DFT results

the Σ11 (77-1)/(-5-57)[1-10] asymmetric tilt grain boundary in diamond-cubic Ge; DFT-HSE06 (remark: not checked against measurements; a lower structure may exist; may depend on the cell's size); grain boundary energy: 0.523 J/m^2
the aqueous reaction HF + [SiH2(OH)(BH3)]⁻ → SiH2F(OH) + [BH4]⁻, undissociated molecules at 1 mol/L in pure water, no explicit solvent; PBE0-D3(BJ)/SMD//B3LYP-D4 (remark: ωB97M-V favors borates' fluorination far too much, to judge by measurements; the continuum hydrates HF too weakly; continuum solvation is poor at so high a charge); reaction free energy at 25 °C: -119.8 kJ/mol
amorphous In-Ga-Zn oxide (In:Ga:Zn = 3:1:2), O atom (bonded to 2 In and 2 Zn; 3.01 Å from the defect) at an O vacancy holding one H (charge -1; as H on metal; the missing O was bonded to 2 In, 1 Ga and 1 Zn; nearest metals Ga at 1.9 Å, Zn at 1.9 Å, In at 2.1 Å, In at 2.3 Å and In at 3.7 Å); HSE06 on r2SCAN geometries (remark: such values missed their lab check; a learned potential made the glass; metals trap two of the electrons, and in HSE06 such forms are almost never as stable as charge +1); nuclear quadrupole coupling constant C_Q of ¹⁷O: 2.34 MHz
B-Ta2O5 (space group C2/c), Ti on Ta's site, with the pure elements as reservoirs; rev-vdW-DF2 with HSE06 band edges (remark: not checked against measurements); formation energy with the Fermi level at midgap: 0.69 eV; ground-state defect charge for E_F − E_V = E_g/2: -1 e
amorphous HfO2 with 6.7 OH per nm², reaction [C4H4N]* + HfCl4 → Cl* + [C4H4N]HfCl3 at a full inhibitor layer of pyrrole (bound by pyrrole + OH* → C4H4N* + H2O; 3.3 per nm²), less one molecule per cell,, 1.19 nm² cell, gas at 10 Pa; transition-state theory on optB88-vdW//r2SCAN+rVV10 (remark: not checked against measurements; from a constrained structure, not a true saddle; in the adsorbed product the ligand only bridges to the surface; one patch of a glass that a learned potential made; the products lie above the transition state; the separated products may be too high; with estimated vibrations); lg(r_net / s⁻¹) per site, competing pathways excluded, T = 150 °C: -7.0; lg(r_net / s⁻¹) per site, competing pathways excluded, T = 250 °C: -2.1; lg(r_net / s⁻¹) per site, competing pathways excluded, T = 350 °C: 1.1
loss of one H atom from adsorbed H2O2 to the Cu(111) surface, leaving OOH* and H*; r2SCAN+rVV10//rev-vdW-DF2 (remark: not checked against measurements); ΔE_r (each adsorbed species calculated separately): -0.37 eV
oxygen vacancy with incorporated nitrogen near the interface between amorphous Al2O3 and the amorphous InGaZnO4 beneath it, 1.4 Å deep in a-Al2O3, measured from interface 2; DFT-HSE06 (remark: one site in one model); total spin magnetic moment (q = +2): 1 μB; shortest bond length of the N atom, to O, charge state +2: 1.39 Å; IAO partial charge on N (charge state +2): -0.41 e; largest Hirshfeld-projected spin on any one atom, an N atom, charge state +2: 0.56 μB
diffusion of the Si vacancy along the coincidence interface of tetragonal MoSi2(110) with Si-terminated 3C-SiC(111), 4:9 coincidence cell, rotation angle 0.1°, SiC strained by -2% and -2.3%; DFT-r2SCAN (remark: this method missed its lab check; an idealized interface); defect formation energy at the boundary minus that of the same defect in bulk MoSi2: -1.20 eV
bare (110) face of molybdenum, full inhibitor layer of CF3COOH (bound by CF3COOH → C2OF3* + O* + ½ H2), grafting density 3.9 molecules/nm², 1.54 nm² simulation cell; r2SCAN+rVV10 (remark: the first product reacted further); largest gap diameter with the least tightly bound molecule missing: 2.9 Å; projected vdW area of the molecules per unit surface area, overlaps counted once: 0.93; maximum pinhole diameter: 1.3 Å; mean z_top of the molecules above the surface: 3.8 Å
Ni5P2 (space group P6_3cm, hexagonal); rev-vdW-DF2 (remark: not checked against measurements; has imaginary modes); heat of formation at 298 K from solid nickel and black phosphorus, with harmonic phonons: -0.455 eV atom⁻¹
cubic BAs, molybdenum substitutional on boron, -1 charge state, 1 × 10²⁰ defects per cm³, at 300 K within the relaxation time approximation, excluding scattering by free carriers; r2SCAN + T-matrix and Boltzmann transport (remark: this method missed its lab check on dopants that give free carriers); frequency below which phonons carry 50% of the heat: 3.5 THz; MFP at the 50% point of the phonon thermal conductivity accumulation function: 170 nm
a-InGaZnO4 (low density, 5.53 g/cc), O atom (bonded to 1 In and 2 Ga at 1.86 to 2.13 Å), quenched sample no. 3, free of defects; r2SCAN with semicore states (remark: such values missed their lab check; a learned potential made the glass); nuclear quadrupole coupling constant C_Q of ¹⁷O: 6.44 MHz
O dangling bond (backed by one Hf) with F in place of the O near the interface of amorphous HfO2 on monolayer WSe2, 1.3 Å deep in a-HfO2, measured from interface 1; HISS (remark: one site in one model; not checked against measurements); passivation reaction energy (negative if exothermic) exchanging atoms with F2 molecules and O2 molecules (Fermi level at mid-gap of monolayer WSe2): -3.18 eV
Si(100)-2×1 surface saturated with H–Si–Si–OH dimers, all oriented the same way within a row, surface O atom (bonded to H, and to Al of the adsorbate; 0.4 Å below the adsorbate-free surface's top heavy atom) beside reacted AlMe3 (split into C2H7AlO (with OH from the slab, on O) and CH3 (on Si)), areal coverage of 0.85 per square nanometer; r2SCAN on r2SCAN+rVV10 geometries (remark: other products may be lower); ground-state partial charge on O from Bader analysis: -1.44 e; final-state partial charge on O from Bader analysis, including the charge of the core hole: -1.05 e
Ir(CH2CHCH2)2(CH2CHCH)* dissociation into Ir(CH2CHCH2)2* and CH2CHCH* on the Al/Ir-terminated IrAl(110) surface; harmonic transition-state theory on RPBE//rev-vdW-DF2 (remark: a bond is so stretched that an adsorbate may be little more than its pieces); log10 of the backward rate constant in site⁻¹ s⁻¹ at 300 °C and unit coverages: 6.0
AlSb (space group F-43m, cubic), carbon substitutional on antimony, charge state -1, free-carrier scattering neglected, defect concentration 1 × 10²⁰ cm⁻³; r2SCAN + T-matrix and Boltzmann transport (remark: this method missed its lab check on dopants that give free carriers); lattice thermal conductivity at 300 K with defect scattering from the mass difference only: 31.9 W m-1 K-1
NiSi (space group Pnma), free-standing 3 nm thick (010) film, 18 atomic layers, 300 K, current along [001]; DFT-r2SCAN (remark: not checked against measurements); ballistic conductance normalised to width: 16.1 G₀/nm; ballistic conductance per unit area: 0.416 ×10¹⁵ S/m²; ballistic conductance per unit area relative to bulk: 0.829; conductivity ratio σ/σ_bulk assuming equal, constant relaxation times: 0.593
wurtzite ZnO(0001) with a bridging hydroxyl coverage of 5.6 OH/nm², reaction O-H* + Sn(iPr)(NMe2)3 → O-Sn(iPr)(NMe2)2* + HNMe2 (first ligand exchange), 1.08 nm² surface cell; r2SCAN+rVV10 (remark: the polar slab has an unscreened field); interatomic distance of the newly created Sn-O bond in the reaction product: 1.93 Å
hydroxylated monoclinic ZrO2 (-111) surface with a bridging OH density of 4.5 nm⁻², H2 adsorbed on a full inhibitor layer of (dimethylamino)trimethylsilane (bound by SiMe3(NMe2) + H* → SiC3H9* + C2H7N; 3.0 per nm²), surface cell area 1.33 nm², p = 10 Pa; transition-state theory on optB88-vdW//r2SCAN+rVV10 (remark: r2SCAN+rVV10 missed its lab check on layers' densities and losses); log10 of the fractional coverage of physisorbed or chemisorbed intact molecules in equilibrium with the gas at 250 °C, not counting reactions: -5.9
amorphous In-Ga-O with In:Ga = 3:1, In atom (bonded to 6 O at 2.09 to 2.35 Å), quenched sample no. 3, free of defects; r2SCAN with semicore states (remark: such values missed their lab check, which had only other elements; a learned potential made the glass); C_Q(¹¹⁵In): 175 MHz
Si–O bond-breaking reaction of the SiO2 model cluster Si(OSiH3)3-OH with HF and AcOH in water, 1 M pre-complexed etchant, +3 explicit H2O, associative route; PBE0-D3(BJ)/SMD//B3LYP-D4 (remark: this method missed its lab check; in ωB97M-V/SMD it lies below a neighboring minimum, so is no barrier from that side); relative Gibbs energy of TS2 (hydrogen transfer, 25 °C, separated reactants as zero): 40.5 kJ/mol
InN (space group P6_3mc, hexagonal), Holt-type inversion boundary lying in the (10-10) plane, after in-plane rigid-body translation from the ideal configuration; PBEsol on r2SCAN geometries (remark: not checked against measurements); fault energy per unit area: 1952 mJ/m²
gaseous SiCpMe⁻, doublet, rearranged, anion of: (cyclopentadienyl)(methyl)silicon; ωB97X-D3(BJ); distance between the closest pair of silicon and carbon atoms: 1.958 Å
wurtzite AlN with Li on 4.17% of the cation sites and Ti on 8.33% of the cation sites, stress-free, one quasi-random Al42Ti4Li2N48 cell, lowest unconstrained path found for polarization reversal in 48 formula units; r2SCAN+rVV10 (remark: not checked against measurements); ferroelectric switching barrier: 69.6 meV per formula unit